Crystal, System, Method, Remark, Result
(2×2)-O_fcc/Ir(111) at θ_O = 0.25, "Si atom (in C4H12NSi; bonded to N and 2 C, and to O of the surface) of reacted SiMe3(NMe2) (split into C4H12NSi (on Ir and O) and CH3 (on O)), coverage 0.98 per nm²", r2SCAN ΔSCF on r2SCAN+rVV10 geometries, "its lab check passed, but had no case like this; other products may be lower", "binding energy of the Si 2p3/2 photoemission line (zero at the Fermi level, calibrated using one measured line) 101.67 eV"
"SiO2 (amorphous, dried, strained and exposed Si, free OH: 1.4/nm²)", "Si atom (bonded to 2 N and 2 C) of intact adsorbed SiMe2(NMe2)2, coverage 0.69 per nm²", HSE06 ΔSCF on r2SCAN+rVV10 geometries, "its lab check passed, but had no case like this; one small patch, and a learned potential made the glass; the surface is metastable, as it has a lower form", Si 2p3/2 XPS binding energy referred to the vacuum level of the surface before adsorption and calibrated to a single measured peak 107.49 eV; EB(Si 2p3/2) − EB(substrate Si 2p3/2) -1.36 eV
"bare Si(100), with buckled dimers (p(2×2))", "surface Si atom (bonded to 3 Si, and to Si of the adsorbate; 0.3 Å below the adsorbate-free surface's top heavy atom) beside reacted SiBr4 (split into Br3Si (on Si) and Br (on Si)), coverage 0.85 per nm²", HSE06 ΔSCF on r2SCAN+rVV10 geometries, "its lab check passed, but had no case like this; other products may be lower", Si 2p3/2 XPS binding energy referred to the vacuum level of the surface before adsorption and calibrated to a single measured peak 104.61 eV; EB(Si 2p3/2) − EB(substrate Si 2p3/2) 0.32 eV
"hydroxylated α-Al2O3(0001), with 15.3 bridging OH per nm²", "Si atom (in ClH2Si; bonded to 2 H and Cl, and to O of the surface) of the adsorbed product of the step O-H* + SiH2Cl2 → O-SiH2Cl* + HCl, coverage 0.73 per nm²", r2SCAN ΔSCF on r2SCAN+rVV10 geometries, "its lab check passed, but had no case like this; the product may have lower forms", Si 2p3/2 XPS binding energy referred to the vacuum level of the surface before adsorption and calibrated to a single measured peak 106.39 eV
"bare NiSi(010), in the setting Pnma, whose b is the shortest axis", "surface Si atom (bonded to 4 Ni and Si, and to C of the adsorbate; 0.1 Å above the adsorbate-free surface's top heavy atom) beside intact adsorbed hexafluoroacetylacetone (enol), coverage 0.89 per nm²", PBEsol ΔSCF on r2SCAN+rVV10 geometries, "its lab check passed, but had no case like this; the thin slab distorts; the surface is metastable, as it has a lower form", "binding energy of the Si 2p3/2 photoemission line (zero at the Fermi level, calibrated using one measured line) 99.72 eV; EB(Si 2p3/2) − EB(substrate Si 2p3/2) -0.05 eV"
β-Si3N4(10-10) surface with 4.5 NH2 and 4.5 NH groups per nm², surface Si atom (bonded to 4 N; 1.7 Å below the surface's top heavy atom; one of 6 alike), PBEsol ΔSCF on r2SCAN+rVV10 geometries, "its lab check passed, but had no case like this", "Si 2p3/2 binding energy (referenced to the vacuum level, calibrated to one measured line) 105.56 eV; EB(Si 2p3/2) − EB(substrate Si 2p3/2) 0.11 eV"
"bare CoSi2(111), ending in a Si-Co-Si trilayer", "surface Si atom (bonded to 3 Co and 3 Si, and to Cl of the adsorbate; level with the adsorbate-free surface's top heavy atom; one of 2 alike) beside reacted BCl3 (split into BCl2 (on Co and Si) and Cl (on Co and Si)), coverage 0.91 per nm²", RPBE ΔSCF on r2SCAN+rVV10 geometries, "its lab check passed, but had no case like this; other products may be lower", "binding energy of the Si 2p3/2 photoemission line (zero at the Fermi level, calibrated using one measured line) 99.39 eV; EB(Si 2p3/2) − EB(substrate Si 2p3/2) -0.10 eV"
bare C54-TiSi2(001), "surface Si atom (bonded to 2 Si and 3 Ti, and to O and C of the adsorbate; level with the adsorbate-free surface's top heavy atom) beside intact adsorbed CoCp(CO)2, coverage 0.64 per nm²", RPBE ΔSCF on r2SCAN+rVV10 geometries, "its lab check passed, but had no case like this; the thin slab distorts; the surface is metastable, as it has a lower form; at best metastable, as a reacted form is lower; a bond of the surface opens", "binding energy of the Si 2p3/2 photoemission line (zero at the Fermi level, calibrated using one measured line) 100.15 eV; EB(Si 2p3/2) − EB(substrate Si 2p3/2) 1.07 eV"
"Mo(110), with half a layer of O in threefold hollows (2×1)", "Si atom (in Cl2HSi; bonded to H and 2 Cl, and to O of the surface) of reacted SiHCl3 (split into Cl2HSi (on O) and Cl (on Mo)), coverage 0.89 per nm²", r2SCAN ΔSCF on r2SCAN+rVV10 geometries, "its lab check passed, but had no case like this; other products may be lower", "binding energy of the Si 2p3/2 photoemission line (zero at the Fermi level, calibrated using one measured line) 102.85 eV"
bare Ru(0001), "Si atom (in C5H16NSi2; bonded to N and 3 C) of reacted SiMe3(NHSiMe3) (split into C5H16NSi2 (on Ru) and CH3 (on Ru)), coverage 0.99 per nm²", RPBE ΔSCF on r2SCAN+rVV10 geometries, "its lab check passed, but had no case like this; other products may be lower", "binding energy of the Si 2p3/2 photoemission line (zero at the Fermi level, calibrated using one measured line) 100.81 eV"
amorphous InGaZnO4 surface with OH at an areal density of 6.9 nm⁻², "Si atom (in Cl2HSi; bonded to H and 2 Cl, and to O of the surface) of reacted SiHCl3 (split into Cl2HSi (on O) and Cl (on Ga)), coverage 0.86 per nm²", r2SCAN ΔSCF on r2SCAN+rVV10 geometries, "its lab check passed, but had no case like this; one small patch, and a learned potential made the glass; the surface is metastable, as it has a lower form; other products may be lower", Si 2p3/2 XPS binding energy referred to the vacuum level of the surface before adsorption and calibrated to a single measured peak 107.91 eV
clean NiAl(110), "Si atom (in H7NSi3; bonded to 2 H and N, and to 2 Ni and Al of the surface) of reacted trisilylamine (split into H7NSi3 (on Al and Ni) and 2 × H (on Ni)), coverage 1.08 per nm²", r2SCAN ΔSCF on r2SCAN+rVV10 geometries, "its lab check passed, but had no case like this; other products may be lower", "binding energy of the Si 2p3/2 photoemission line (zero at the Fermi level, calibrated using one measured line) 100.31 eV"
Si0.5Ge0.5(100)-2×1 with 1 ML of H (one on every dimer atom), "surface Si atom (bonded to Si and Ge, and to 2 F of the adsorbate; level with the adsorbate-free surface's top heavy atom) beside reacted SF6 (split into F4S (with no bond to the surface) and 2 × F (on Si)), coverage 0.82 per nm²", HSE06 ΔSCF on r2SCAN+rVV10 geometries, "its lab check passed, but had no case like this; one random arrangement of the alloy; other products may be lower", Si 2p3/2 XPS binding energy referred to the vacuum level of the surface before adsorption and calibrated to a single measured peak 106.29 eV; EB(Si 2p3/2) − EB(substrate Si 2p3/2) 2.28 eV
Pt(111) (clean surface), "Si atom (in C3H9Si; bonded to 3 C, and to Pt of the surface) of the adsorbed product of the step SiMe3(NMe2) → SiMe3* + NMe2*, coverage 0.94 per nm²", r2SCAN ΔSCF on r2SCAN+rVV10 geometries, "its lab check passed, but had no case like this; the program warned about the relaxation's electronic state; the product may have lower forms", "binding energy of the Si 2p3/2 photoemission line (zero at the Fermi level, calibrated using one measured line) 99.18 eV"